compound & symmetry & case & method & remark & result \\
\hline
short-circuited CoSi2/o-ZrO2/CoSi2 heterostructure (polar Pca2_1 phase, Co-terminated electrodes, all layers (001)-oriented) & - & 8 cation planes thick, fluorite-type CoSi2 strained to fit the film, abrupt single-domain model, polarization counted from cubic fluorite, polarized from bottom to top, with one O moved from the film's outermost layer into the electrode at the bottom interface, one per 53 Å², neutral cell & PBEsol on r²SCAN+rVV10 geometries & the same calculation in r2SCAN+rVV10 missed its lab check & total-energy change for uptake of that oxygen atom by the electrode 2.33 eV \\
gallium(III) nitride (GaN) & - & nearest-neighbor Al_Ga–V_Ga pair, spin magnetic moments of 2 and 3 μB in charge states +1 and 0, respectively, metastable in charge state +1 & DD-r²SCAN & may be a broken-symmetry spin state; the spin is unsure; such values missed their lab check & lattice relaxation energy in charge state +1, starting from the relaxed structure of charge state 0 0.58 eV; S_HR in charge state +1, from the geometry of charge state 0 13; effective phonon frequency ħΩ for charge state +1 in the +1/0 configuration coordinate diagram 37 meV; lattice relaxation energy in charge state 0, starting from the relaxed structure of charge state +1 0.42 eV; S_HR in charge state 0, from the geometry of charge state +1 9.5; effective phonon frequency ħΩ for charge state 0 in the +1/0 configuration coordinate diagram 34 meV \\
gallium(III) arsenide (GaAs) & - & Ta_Ga center, q = 0, S = 1, ~T_d & DD-PBE0 on HSE06 geometries & - & total net spin on arsenic atoms 0.28 electrons; total net spin on gallium atoms 0.31 electrons; total net spin on tantalum atoms 1.41 electrons \\
V_Si near the polar-face nitrided SiO2–4H-SiC interface & - & 3.2 Å from interface 1 into the 4H-SiC, Si-face (0001) 4H-SiC in contact with nitrided SiO2 & HISS & one site in one model; a metastable level in HSE06; the defect moves or rebonds away from this site; a broken-symmetry spin state; the same calculation in HSE06 missed its lab check & thermodynamic transition level ε(0/-1) relative to the 4H-SiC valence band maximum 2.20 eV \\
product complex of the gas-phase protolysis Mo(N(CH3)2)4 + (CH3)2NNH2 → Mo(CH3N(CH3)NH)(N(CH3)2)3 + HN(CH3)2 & - & 2S+1 = 1 & PBE0-D3(BJ)//ωB97X-D3(BJ) & not checked against measurements & ΔH_298 with respect to the isolated reactants -45.6 kJ/mol \\
α-cristobalite SiO2(101) with a single-silanol density of 4.9 nm⁻² & - & band of the antisymmetric C-H stretch of CH3 bonded to Al (4 modes per cell) at the reacting site after the step Hf-O-H* + AlMe3 → Hf-O-AlMe2* + CH4 (earlier: HfCl4 binds at O-H and loses Cl as HCl, then H2O replaces the grafted group's Cl with OH, releasing HCl (three times)), simulation cell of 1.6 nm² & r²SCAN+rVV10 & the product may have lower forms & avg. bond length (stretching bonds) 1.096 Å; Cartesian spring constant between the bonded atoms along the internuclear axis 29.5 eV/Å² \\
orthorhombic (Pca2_1) ZrO2(001) ferroelectric capacitor with Mo(110) electrodes at zero bias & - & 8 cation planes thick, bcc Mo strained to fit the film, abrupt single-domain model, polarization counted from cubic fluorite, with 1 O removed for each outermost cation at its top interface & PBEsol on r²SCAN+rVV10 geometries & not checked against measurements; such voltages were far off in lab checks, mostly with the wrong sign & built-in potential difference at zero D field (electron SBH, top minus bottom) -0.50 V \\
thermal atomic layer deposition of Ru on Ru(10-15) from Ru(dmbd)(CO)3 and HCOOH, with the metal precursor dosed first & - & doses: 10 Pa for 2 s then 100 Pa for 10 s, with 5 s purges, dmbd: 2,3-dimethylbutadiene & a mean-field microkinetic model on RPBE//rev-vdW-DF2 (worse than guessing on published processes) & this model missed its lab check; every site acts as a step edge in the model; the precursor already loosens a ligand as it lands; the model has no sink for the precursor's carbon, so any that stays limits growth; no growth of Ru; that may be false, as this functional puts deposition too far uphill & net areal density of Ru atoms added per cycle at 100 °C 0.00 atoms/nm² \\
Mo & Im-3m & C-S pair (interstitial C and S on Mo's site), 108-site supercell, 2.79 Å apart, sharing no host neighbours, C beside 5 Mo & r²SCAN & - & S off-site displacement 0.47 Å \\
NiSi2 & Fm-3m & interstitial Os & PBEsol on r²SCAN geometries & not checked against measurements; it pushes an atom of Ni off its site & heat of solution of Os from bulk osmium 0.61 eV \\
Cu & Fm-3m & ordered alloy with Au on 1 of 16 Cu sites, neutral Cu15Au cell of symmetry Im-3m, in tension along [110], other stresses relaxed & r²SCAN & - & strain energy at 1% tensile strain 0.5 meV per atom; strain energy at 2.5% tensile strain 2.9 meV per atom; strain energy at 5% tensile strain 9.7 meV per atom; strain energy at 6.2% tensile strain 13.8 meV per atom; strain energy at 7.5% tensile strain 18.0 meV per atom; strain energy at 8.8% tensile strain 22.2 meV per atom \\
hydroxylated bixbyite Y2O3(111), with 3.1 bridging OH per nm² & - & etch step *Y + *OH + HF(g) + HF(g) → *Y-F + HF(g) + H2O(g) (HF turning OH into H2O, with a second HF as the proton's relay), cell area 1.94 nm² & ωB97M-V//r²SCAN+rVV10 & not checked against measurements & reaction energy ΔE = E(separated products) − E(separated reactants) -0.60 eV \\
cubic diamond (carbon) & - & Fe_C center, minimum-energy configuration at every charge state & r²SCAN & - & Ω_rel at q = 0 7.9 Å^3; formation energy sensitivity to equibiaxial tensile strain in the (001) plane for the defect with charge 0, ∂E_form/∂ε -399 meV/%; slope of defect formation energy vs. axial tensile strain, uniaxial stress in the [110] direction, q = 0 -197 meV/% \\
CoSi2 & Fm-3m & randomly placed interstitial C atoms, 2.9 per 100 lattice sites, begun on the site that a learned potential chose & PBEsol & the interstitials may not be on their most stable site; not fully relaxed & calculated density 5.06 g/cm3; volume dilatation referred to a perfect lattice of as many sites (uncertain by no less than 0.5 percentage points) 1.5 % \\
Ge(111) with a single hydrogen atom chemisorbed on each first-layer germanium atom & - & etch step (*Ge)SiF3 → *GeF + SiF2(g) (SiF2 leaving), in-plane cell area of 1.25 nm² & r²SCAN+rVV10 & not checked against measurements & reaction energy to the adsorbed products, before desorption 2.72 eV \\
an O vacancy with added 2 F near the interface of SiO2 on the polar faces of Al0.25Ga0.75N & - & 1.0 Å into the amorphous SiO2 from interface 1, the metal face, (0001), of Al0.25Ga0.75N against SiO2 & HISS & one site in one model; includes a wider rearrangement of the stack; not checked against measurements & binding energy relative to 2 free F atoms (positive if bound), Fermi level at the VBM of Al0.25Ga0.75N 6.38 eV; energy to remove 2 F atoms to the free-atom limit, Fermi level at the Al0.25Ga0.75N midgap 10.98 eV \\
AlCTi2 & P63/mmc & Ar bound to the Ti vacancy & PBEsol on rescaled r²SCAN geometries & not checked against measurements; the lone vacancy reconstructs, with one Al atom moved from its own site to a site of Ti & base-10 logarithm of the number of vacancies per host atom needed to bind half of the argon atoms at 100 °C -52.2; base-10 logarithm of the number of vacancies per host atom needed to bind half of the argon atoms at 400 °C -29.4; base-10 logarithm of the number of vacancies per host atom needed to bind half of the argon atoms at 800 °C -18.8 \\
IrSi & Pnma & interstitial F, another low site, F next to 1 Si, 1.07 Å from the nearest ideal Si site & r²SCAN & - & energy quantum of the softest of the three localised fluorine vibrations with the host held fixed 31 meV; F LVM energy (middle of 3 modes, fixed host) 46 meV; vibrational quantum hν of F in a rigid host (stiffest of three modes) 66 meV \\
AlCl3 adsorbate on the CoAl(110) slab with mixed Al–Co termination and a pre-existing adlayer of 6.6 CO units per nm² & - & A = 0.91 nm² & r²SCAN+rVV10//rev-vdW-DF2 & the same calculation in rev-vdW-DF2 missed its lab check on clean surfaces; the layer rearranges into a higher form than its reference, and a lower one may exist; the slab's lower magnetic state isn't used & ΔE_ads (negative for stable adsorption) -1.68 eV \\
gas-phase oxidative addition Ru(chd)(CO)2 + HF → RuH(chd)F(CO)2 & - & chd: 1,3-cyclohexadiene & r²SCAN-D4//ωB97X-D3(BJ) & the same calculation in ωB97M-V missed its lab check on transition metals' reaction enthalpies & ΔH_rxn at 298 K -44.6 kJ/mol \\
SiH2I2* → SiH2I* + I* on the Si-terminated C54 TiSi2(111) surface with 5.9 I/nm² preadsorbed & - & A = 1.36 nm² & harmonic transition-state theory on r²SCAN+rVV10//rev-vdW-DF2 & the same calculation in rev-vdW-DF2 missed its lab check on clean surfaces' barriers; the surface itself rearranges; the layer has a lower arrangement that the search missed & log10 of the reverse rate constant in s⁻¹ at 300 °C, per site at unit coverages 0.6 \\
a shorted capacitor of polar (Pca21) Hf0.5Zr0.5O2 (001) between O-ended IrO2(100) electrodes & - & 8 cation planes thick, ordered alloy, rutile IrO2 strained to fit the film, abrupt single-domain model, polarization counted from cubic fluorite, with 1/2 O added for each outermost cation at its top interface, polarized toward the top interface, reached by spontaneous reversal from the opposite polarity & LDA on r²SCAN+rVV10 geometries & not checked against measurements & normal component of the electric field within the film (negative if directed against the polarisation) -5.2 MV/cm \\
clean Rh(111) & - & C atom (bonded to H, 2 C and Ru; C-C 1.49 to 1.50 Å, C-Ru 2.16 Å) of intact adsorbed RuCp2, adsorbed at a surface density of 1.01 × 10¹⁴ per cm² & r²SCAN ΔSCF on r²SCAN+rVV10 geometries & its lab check passed, but had no case like this; partly dissociated, with a bond stretched by over 18%; at best metastable, as a reacted form is lower & BE(C 1s) relative to the Fermi edge with single-line experimental calibration 283.63 eV \\
wurtzite InN & P63mc & interstitial Fe, charge +2, 4 unpaired electrons & HSE06 & - & on-site spring constant k_min of iron in the most compliant direction 8.2 eV/Å²; intermediate principal value of the onsite force-constant tensor Φ_ii of the iron atom 16.4 eV/Å²; on-site force constant of Fe along the stiffest direction 16.4 eV/Å² \\
Si-rich hydrogenated amorphous silicon nitride (a-SiN:H, 13 at.% H, Si52N56H16 supercell) & - & one NH3 molecule, most favorable site in one cell, center to nearest glass atom 1.14 Å before insertion, shortest contact after insertion 1.72 Å for H–N & rev-vdW-DF2 on r²SCAN+rVV10 geometries & not checked against measurements; the glass is a bond-switching model; bonds of the glass change; for the intact gas, which may also react with the glass & energy of solution from the gas phase (negative if energetically favourable) 1.87 eV \\
short-circuited Rh(111)/Hf0.5Zr0.5O2(111)/Rh(111) capacitor with the film in the ferroelectric Pca2_1 phase & - & 6 cation planes thick, ordered alloy, fcc Rh strained to fit the film, abrupt single-domain model, polarization counted from cubic fluorite, with 1/2 O added and 1/2 H added for each outermost cation at its top interface, polarized toward the top interface & PBEsol on r²SCAN+rVV10 geometries & the same calculation in HSE06 missed its lab check & electron Schottky barrier height with polarization pointing away from the interface 1.86 eV; φ_Bn at the interface where P points from the film into the electrode 2.24 eV; hole injection barrier at the electrode from which the polarization points away 2.16 eV; Schottky barrier for holes Φ_Bp (P toward the contact) 1.78 eV \\
Si(111) with adsorbed H covering the rest of the surface & - & band of the Si-Cl stretch of Cl bonded to Si (2 modes per cell) at the reacting site after the step SiH2Cl2(g) → SiH2Cl* + Cl* (at two neighbouring top atoms (bare Si and bare Si)), simulation cell of 1.2 nm² & r²SCAN+rVV10 & the product may have lower forms & minimum harmonic wavenumber among the band's modes 513 cm-1; highest harmonic normal-mode frequency within the band 543 cm-1; band position in the harmonic approximation with the electric vector perpendicular to the surface 531 cm-1; band position (harmonic, electric vector parallel to the surface) 542 cm-1 \\
a Si vacancy near the interface of SiO2 on Si(111) & - & 4.0 Å into the Si from interface 1, at a site bonded to 4 Si, Fermi level at the VBM of Si, against Si & r²SCAN & one site in one model; not checked against measurements & ΔE_f, charge state 0 3.91 eV \\
AlN(0001), with three F for every four top Al atoms & - & Al atom (bonded to 3 C, and to F of the surface) of intact adsorbed AlMe3, coverage 1.00 per nm² & HSE06 ΔSCF on r²SCAN+rVV10 geometries & not checked against measurements; the slab has an unscreened polarization field; a bond of the surface opens & aluminum 2p3/2 core-electron binding energy shift (ΔCEBE) from Al bonded to 3 C in an isolated Al(CH₃)₃ molecule 1.52 eV \\
extra Ag atom in porous organosilicate dielectric (SiCOH) with 2 CH3 : 3 Si & - & Fermi level at the middle of the band gap & r²SCAN+rVV10 on r²SCAN geometries & not checked against measurements; the glass is a bond-switching model & lowest-energy charge state 1 e \\
monoclinic hafnium dioxide & P21/c & nearest-neighbor Ba_Hf–H_i pair, N↑ − N↓ equivalent to 0 μB at q = +1 and 1 μB at q = 0 & HSE06 & one charge is never the lowest (negative U) & ε(+1/0) − E_v 1.48 eV; E_c − ε(+1/0) 4.24 eV \\
the reaction H2O2* → OOH* + H* on Ir(111) precovered with 1.9 (Cp) per nm² & - & 1.61 nm² cell & RPBE//rev-vdW-DF2 & the layer has a lower arrangement that the search missed; the reactant is unbound in this method, so this means little & activation barrier relative to the adsorbed reactant 0.37 eV \\